Calculated properties

optB88-vdW//rev-vdW-DF2 predicts that the elementary step (CH3)2NNH2* → CH3N(CH2)NH2* + H* on Br-covered Mo(110) with 5.3 preadsorbed Br atoms per nm² (1.12 nm² cell) (remark: the same calculation in rev-vdW-DF2 missed its lab check on clean surfaces' barriers; any barrier to entering the layer is left out) has an apparent activation energy relative to the gas-phase reactant of -0.59 eV. r²SCAN+rVV10 predicts that the band of the symmetric C-H stretch of CH3 bonded to Si (one mode per cell) at the reacting site after the step SiH3CH3(g) → SiH2CH3* + H* (at two bonded surface atoms (bare Ge and bare Ge)) on Si(110) covered with hydrogen except at the reacting site (1.3 nm² cell) (remark: not checked against measurements; the product may have lower forms) has an integrated IR absorption intensity per cell, polarised along the surface normal of 1.8 km/mol. RPBE//rev-vdW-DF2 predicts that SiI3CH3 on Si-terminated Mo5Si3(110) (remark: the same calculation in rev-vdW-DF2 missed its lab check) has an adsorption energy (negative values indicate binding) of 0.30 eV and a formation energy ΔE_f with respect to gaseous CH4, SiH4, HI and H2 of -1.29 eV. rev-vdW-DF2//r²SCAN+rVV10 predicts that the reaction O-H* + Ti(NMe2)4 → O-Ti(NMe2)3* + HNMe2 (first ligand exchange) on bixbyite-structure Y2O3(111) surface hydroxylated with 3.1 bridge-bonded OH per nm² (1.94 nm² cell) (remark: not checked against measurements; other bonds change too) has an adsorption energy before reaction (negative if bound) of -1.75 eV. HSE06 on r²SCAN geometries predicts that an H atom (neighbours Ga at 1.64 Å (which has 3 O), In at 2.29 Å (5 O); nearest O at 2.60 and 2.70 Å) at an O vacancy holding two H (charge +2; as one H on metal and a hydroxyl; the missing O was bonded to 2 In and 2 Ga; nearest metals Ga at 1.7 Å, In at 2.3 Å, In at 2.4 Å, Ga at 2.6 Å and In at 3.5 Å) in amorphous oxide with a metal composition of In:Ga:Zn = 3:2:1 (remark: such values missed their lab check, which had only other elements; a learned potential made the glass) has a nuclear quadrupole coupling constant C_Q of ²H of 0.058 MHz and a quadrupolar asymmetry of 0.30. DD-PBE0 on HSE06 geometries predicts that Ag_i in β-Si3N4 (charge 0, spin 1/2, about C3h symmetry, nucleus: N with 3 Si at 1.73 to 1.74 Å, 5.23 Å from the atom with the most spin, mean of 3 alike) has a ¹⁴N Fermi contact hyperfine constant of 1.16 MHz, a nitrogen-14 anisotropic hyperfine parameter (A∥ − a)/2 of 0.08 MHz, a ¹⁴N quadrupole coupling constant e²qQ/h of -2.38 MHz and a Voronoi atomic spin population ρ of 0.002 electrons. DFT-r2SCAN predicts that a Zn atom (bonded to 3 O and 1 H; to 4 O without the defect; 1.66 Å from the defect) at an O vacancy holding one H (charge +1; as H on metal; the missing O was bonded to 1 In and 2 Zn; nearest metals Zn at 1.7 Å, Zn at 1.7 Å, Zn at 2.8 Å, In at 3.0 Å and In at 3.3 Å) in amorphous In-Ga-Zn oxide (In:Ga:Zn = 1:1:4) (remark: not checked against measurements; a learned potential made the glass; includes a lasting rearrangement of the glass; without the cell's charged background, about 0.2 eV higher per unit of positive charge; with the core hole its sign may differ) has an initial-state Zn 1s core-level shift (CLS) from the mean Zn binding energy in the defect-free film of 0.48 eV and an initial-state contribution to the Zn 1s binding energy shift, referenced to the same atom with no defect present of 0.59 eV. HSE06 on r²SCAN geometries predicts that an O atom (bonded to 3 In and 1 Ga; 2.91 Å from the defect) at interstitial H (charge -1; as a hydroxyl; nearest metals Ga at 2.4 Å, In at 2.6 Å, Ga at 2.8 Å, In at 3.0 Å and In at 3.1 Å) in a-In-Ga-O (cation ratio In:Ga = 2:1) (remark: such values missed their lab check; a learned potential made the glass; metals trap two of the electrons, and in HSE06 such forms are almost never as stable as charge +1) has a C_Q (e²qQ/h) of ¹⁷O of 4.06 MHz. DFT-r2SCAN gives an O atom (bonded to 5 In; to 4 In without the defect; 3.92 Å from the defect) at interstitial H (charge -1; as a hydroxyl; nearest metals In at 2.6 Å, In at 2.6 Å, In at 2.7 Å, Zn at 2.9 Å and In at 2.9 Å) in a-In-Zn-O (cation ratio In:Zn = 5:1) (remark: not checked against measurements; a learned potential made the glass; it may ionize in a larger cell; metals trap two of the electrons, and in HSE06 such forms are almost never as stable as charge +1; includes a lasting rearrangement of the glass; without the cell's charged background, about 0.2 eV higher per unit of positive charge; with the core hole its sign may differ) an initial-state O 1s core-level shift (CLS) from the mean O binding energy in the defect-free film of -0.07 eV and an initial-state contribution to the O 1s binding energy shift, referenced to the same atom with no defect present of 0.00 eV. DFT-HSE06 predicts that N on O's site next to Ti on Hf's site in HfSiO4 (I41/amd) (in its lowest form at each charge) (remark: the supercell may bias an open shell's anisotropy; not checked against measurements) has a formation energy relative to the unstrained crystal at -1.5% hydrostatic volume strain, defect charge 0 of -103 meV, a formation energy relative to the unstrained crystal at +1.5% hydrostatic volume strain, defect charge 0 of 96 meV, a change in defect formation energy at -2% biaxial strain in the (001) plane for charge state 0 of -287 meV, a change in defect formation energy at +2% biaxial strain in the (001) plane for charge state 0 of 204 meV, a change in defect formation energy at -1% strain under uniaxial stress along [100] for charge state 0, most favorable orientation of -79 meV and a change in defect formation energy at +1% strain under uniaxial stress along [100] for charge state 0, most favorable orientation of 38 meV. B3LYP-D4/C-PCM predicts that the aqueous cleavage of the Si-O bond of Si(OH)3-OGe(OH)3 (a cluster model of SiGe's oxide) by HF with HCl (3 further explicit waters, etchant at 1 mol/L, its parts already together, associative path) (remark: this method missed its lab check) has a free-energy increase ΔG at 25 °C between the two states identified by ωB97M-V as setting the barrier of 50.5 kJ mol⁻¹. RPBE on r²SCAN geometries predicts that substitutional vanadium on the titanium site in Ti2AlN (P63/mmc) (remark: not checked against measurements) has a heat of solution of vanadium (references: bulk V and bulk Ti) of 0.77 eV. PBEsol on HSE06 geometries predicts that B_Si–Al_Si in Si2N2O (Cmc21) (charge 0, spin 1, about C1 symmetry, nucleus: Si with 1 O at 1.60 Å and 3 N at 1.70 to 1.81 Å, 4.29 Å from the atom with the most spin) (remark: the isotropic part lacks core polarization) has an isotropic ²⁹Si hyperfine parameter A_iso of 9.38 MHz and an A_dip(²⁹Si) (A∥ = A_iso + 2A_dip) of 0.20 MHz. ωB97M-V//r²SCAN+rVV10 predicts that CoCp2 adsorbed on bare MgO(100) (coverage 0.71 per nm², intact) (remark: not checked against measurements) has an E_ads (negative for stable adsorption) of -0.60 eV. ωB97M-V//r²SCAN+rVV10 predicts that the reaction O-H* + VO(OiPr)3 → O-V(OH)(OiPr)3* (addition across a double bond) on α-cristobalite SiO2(101) with 4.9 Q3 silanols (single Si-OH) per nm² (1.63 nm² cell) (remark: not checked against measurements) has an activation barrier relative to the adsorbed state of 1.30 eV, a ΔE‡ measured from the infinitely separated reactants of 0.04 eV, an activation energy for the back reaction of 0.47 eV and an overall reaction barrier, maximum energy rise from any state to a subsequent state of 1.30 eV. r²SCAN ΔSCF gives an O atom (bonded to 1 Al at 1.71 Å and 2 Zr at 1.99 to 2.74 Å; bonded to the added Al; 2.1 Å into the monoclinic ZrO2(010) from the electrode's outer plane) at Al on Ti's site (1.0 Å outside the electrode's outer plane) in a stack of metal-insulator-metal stack of monoclinic (010) ZrO2 with (001) TiN electrodes and an additional oxygen dose of 5.5 × 10¹⁴ atoms/cm² (remark: atoms' shifts narrowly missed their lab check; one small model of the interface; atoms move off their sites) a XPS binding-energy shift of O 1s from the same atom's defect-free value of 0.54 eV.